| Compound | Theory | Remark | log10 of the thermal desorption rate constant k_des in s⁻¹ at 200 °C | log10 of the thermal desorption rate constant k_des in s⁻¹ at 300 °C | log10 of the thermal desorption rate constant k_des in s⁻¹ at 400 °C |
|---|---|---|---|---|---|
| AlHI2/Ni2Al3(10-11) (Al-terminated) | detailed balance with unit sticking on r²SCAN+rVV10//rev-vdW-DF2 | the same calculation in rev-vdW-DF2 missed its lab check on binding energies | -12.1 | -7.0 | -3.5 |